DFT results

* orthorhombic V2SiO5 in Fddd, (001) facet, terminated by half a layer of V over 2 O, from the bulk band edges: HSE06 ionization energy 6.18 eV